Computed values

In the lab, TiSrO3 (Pm-3m) shows a band gap of 3.2 eV (298 K).
Task: estimate the PBE0 result for cubic TiSrO3.
Answer: calculated energy gap 4.1 eV